| Crystal | Symmetry | System | Theory | Remark | Result |
|---|---|---|---|---|---|
| pyrite-type zinc peroxide | - | - | DFT-PBEsol | - | reflectance at 589 nm 13.88 %; refractive index at 589 nm 2.188; extinction coefficient at 589 nm 0.000; refractive index at 193 nm 2.130; extinction coefficient at 193 nm 0.573 |
| HfTiRuFe | P4mm | - | PET-OMat-S (machine-learned potential) | - | volume 15 Å³ per atom |
| C16H4F6P2Te2 | P-1 | - | r2SCAN+D3(BJ) | doubtful | mean electron mass 4.94 electron masses |
| Cs6AgAuSe2 | P-6m2 | - | DD-r2SCANH | - | theoretical smallest direct gap 3.079 eV |
| Al2Au2C3 | R3m | pressurized to 4.5 GPa | DFT-r2SCAN | - | change in volume -3.054 % |
| Al2In3N2P3 | R3m | (0001) plane strained biaxially by -1% | PET-MAD-S 1.6 (machine-learned potential) | - | energy relative to the unstrained cell 2.495 meV/atom; mean in-plane stress, positive in tension -2.041 GPa |
| AgPS | Pnma | at 0.5 GPa | PET-OMat-S (machine-learned potential) | - | volume 21 Å³ per atom |
| TaRb2FrTe4 | I-42m | I-42m ordering | DFT-HSE06 | - | volume 47 Å³ per atom |
| Zn2Cu2Pd | R-3m | - | HSE03 | - | density of states within about 0.2 eV of the Fermi level 0.205 states/eV per atom |
| NiCo5Al2 | I4/mmm | - | DFT-r2SCAN | doubtful: it includes the strain energy of another functional's geometry | energy of formation -0.2 eV per atom |
| Al6Zn2Mn | P-62c | - | SevenNet-l3i5 (machine-learned potential) | - | lowest optical phonon at the zone centre (negative if imaginary) 48.25 cm⁻¹ |
| CuAg3F8 | R-3m | - | N12 | - | theoretical band gap 0.0 eV |